B3N2P [I-4m2] / MS2 (remark: doubtful) / direction-averaged hole mass m_h (harmonic mean): 0.318 mₑ
monoclinic Sc2TeS2 [Cc, no. 9] / r²SCAN / direction-averaged hole mass m_h (harmonic mean): 0.304 mₑ / ω_max(Γ) of the simulation cell: 333.6 cm⁻¹ / mixing enthalpy with respect to C2/c Sc2S3 and C2/c Sc2Te3: 72.92 meV atom⁻¹
MgPb3O4 [P-43m] / r²SCAN / direction-averaged hole mass m_h (harmonic mean): 1.006 mₑ
monoclinic ordered LiInSe1.5Te0.5 [C2, no. 5] / LDA / direction-averaged hole mass m_h (harmonic mean): 0.375 mₑ